Simulation summary

According to MACE-MPA-0 (machine-learned potential), MnAg2AuS4 in I-42m (+1% biaxial strain in the (001) plane) (remark: doubtful: it relaxed to a cell whose proportions differ from the given one's by over 8%) has an energy difference ΔE with respect to the unstrained lattice of 0.518 meV per atom and a mean in-plane stress σ_∥ (positive = tensile) of 0.365 GPa.

According to AM05, monoclinic indium tantalate (+6.75% shear strain between [100] and [010]) has an energy difference ΔE with respect to the unstrained lattice of 11.49 meV per atom and a tangential stress of 4.425 GPa.

At the r²SCAN level, AuRbCsF6 in Cm (+1% biaxial strain in the (010) plane) shows an energy difference ΔE with respect to the unstrained lattice of 0.481 meV per atom and a mean in-plane stress σ_∥ (positive = tensile) of 0.403 GPa.

At the r²SCAN level, Li3PTeSe3 in Cm (-0.75% biaxial strain in the (100) plane) shows an energy difference ΔE with respect to the unstrained lattice of 0.519 meV per atom and a mean in-plane stress σ_∥ (positive = tensile) of -0.433 GPa.